DFT results

- bare Mo(110) surface, ordered monolayer of the amine C4H11N (R-NH2 → RNH2*, R = butyl), surface density 4.77 molecules per nm², 1 in each cell: rev-vdW-DF2 (remark: this kind of calculation missed its lab check; such tilts were far too large) chain tilt angle from the surface normal 36 degrees
- bare Cu(111) surface, ordered monolayer of the phosphonic acid C6H6F9O3P (R-PO(OH)2 → RPO3H* + ½ H2, R = 1H,1H,2H,2H-perfluorohexyl), surface density 3.04 molecules per nm², 1 in each cell: rev-vdW-DF2 (remark: this kind of calculation missed its lab check; such tilts were far too large) chain tilt angle from the surface normal 50 degrees